DFT results

r²SCAN gives the (11-23) surface of WMoB6 in R3m a surface energy of 2.91 J m⁻².
r²SCAN predicts that a (10-14) slab of BaCu$_{2}$Ga in R-3m has a surface energy of 0.79 J m⁻².
r²SCAN gives a (110) slab of Au$_{2}$ZrAl in Fm-3m a surface energy of 1.37 J m⁻².
r²SCAN+rVV10 gives the (001) surface of TaTe2Cl2 in P-1 a surface energy of 0.14 J m⁻².
r²SCAN predicts that a (112) slab of Ir$_{2}$Si in Pnma has a surface energy of 2.23 J m⁻².
PBE gives a (211) slab of Th$_{2}$Au in I4/mcm a surface energy of 1.07 J m⁻².
r²SCAN+rVV10 predicts that a (210) slab of AcN (actinium nitride) in Fm-3m has a surface energy of 0.94 J m⁻².
r²SCAN+rVV10 predicts that a (0001) slab of CsPd$_{3}$Te$_{2}$ in P-3m1 has a surface energy of 0.49 J m⁻².
r²SCAN gives a (130) slab of gamma-gallium a surface energy of 0.63 J m⁻². When Ga (Cmce) is measured, the mean surface energy is 0.767 J/m² (283 to 293 K).
r²SCAN predicts that a (11-23) slab of Mg$_{3}$Au in P6$_{3}$/mmc has a surface energy of 1.00 J m⁻².
optB86b-vdW predicts that a (0001) slab of rhombohedral bismuth triiodide in R-3 has a surface energy of 0.12 J m⁻².
PBE predicts that the (001) surface of RbPd2P2 in I4/mmm has a surface energy of 0.29 J m⁻².